Calculated properties

compound; symmetry; method; net magnetic moment μ [μB/atom]
triclinic YNiFeO₄; P1̄, triclinic; r2SCAN meta-GGA; 0.0
ferberite (iron tungstate); P2/c, monoclinic; GGA-PBEsol; 0.7